Computed values

## the reaction Ni(CH2CHCH2)2(g) + 6 O2(g) → Ni(s) + 6 CO2(g) + 5 H2(g)
r2SCAN+rVV10//rev-vdW-DF2 results
remark: this method missed its lab check, putting depositions too far uphill
reaction energy without zero-point or thermal corrections: -23.93 eV
thermodynamic driving force as ΔG of reaction at 200 °C, each gas at 1 bar: -26.55 eV
thermodynamic driving force as ΔG of reaction at 300 °C, each gas at 1 bar: -26.96 eV
thermodynamic driving force as ΔG of reaction at 400 °C, each gas at 1 bar: -27.39 eV